Simulation summary

β-Si3N4(0001) with surface densities of 6.0 nm⁻² for NH2 and 6.0 nm⁻² for NH, band of the antisymmetric N-H stretch of weakly hydrogen-bonded NH2 bonded to Hf and Si (one mode per cell) at the reacting site before the step N-HfCl3* + NH3 → N-HfCl2(NH2)* + HCl (earlier: HfCl4 binds at N-H and loses Cl as HCl), in-plane cell area of 1.5 nm²
functional: r²SCAN+rVV10
remark: such values missed their lab check in r2SCAN+rVV10; rough for a hydrogen-bonded group
anharmonic vibrational frequency in the Morse approximation: 3397 1/cm